Computed values

According to RPBE//r²SCAN+rVV10, the reaction O-H* + MnCp2 → O-Mn(C5H5)* + CpH (first ligand exchange) on low-cristobalite SiO2(101) with 4.9 single silanol groups per square nanometre (A = 1.63 nm² per surface cell) (remark: r2SCAN+rVV10 missed its lab check on barriers; a spin crossing wasn't calculated) has an activation barrier (from the adsorbed state) of 1.23 eV, a transition-state energy (relative to the separated reactants) of 0.72 eV, a reverse barrier (from the adsorbed products) of 0.70 eV and an overall barrier (largest rise from any state to a later one, desorption included) of 1.23 eV.
According to r²SCAN+rVV10, the band of the antisymmetric W-F stretch of F bonded to Ru and W (one mode per cell) at the reacting site after the step WF6 → WF5* + F* on Ru(0001)-(2×2)-O (hcp hollow, 1/4 ML) (in-plane cell area of 1.0 nm²) (remark: the product may have lower forms) has a mean length of the stretching bonds of 1.967 Å and a Cartesian force constant between the bond's two atoms (along the bond) of 9.8 eV/Å².
At the ωB97X-D3(BJ) level, gas-phase H2O activation by Pt(CH2CHCH2)2 through oxidative addition to yield PtH(CH2CHCH2)2(OH) (remark: the path may end in a higher isomer of the product) shows a O-H distance (broken bond, in the product) of 3.66 Å, a O-H Mayer bond order (broken bond, in the product) of 0.09, a Pt-O distance (new bond in the product) of 2.09 Å, a Pt-O Mayer bond order (new bond in the product) of 0.64, a Pt-H distance (new bond in the product) of 1.57 Å and a Pt-H Mayer bond order (new bond in the product) of 0.86.
At the DFT (r2SCAN) level, Zr on Mg's site in MgO (Fm-3m) (net spin 0 μB at charge +2 and 1 μB at charge +1) (remark: such energies were too low in their lab check) shows a vertical emission energy if radiative (electron capture at charge +2) of 0.28 eV, a vertical photoionization energy (electron release from charge +1) of 2.76 eV, a vertical emission energy if radiative (hole capture at charge +1) of 2.93 eV and a vertical photoionization energy (hole release from charge +2) of 5.41 eV.